Simulation summary

Compound, Symmetry, Functional, Remark, "E_mix (ref. PbTe and PbSe, both Fm-3m) [meV atom⁻¹]"
ordered PbTe0.75Se0.25, "Pm-3m, No. 221", DFT (PBE), doubtful: the cell and its end members may not have kept one structure, 22.14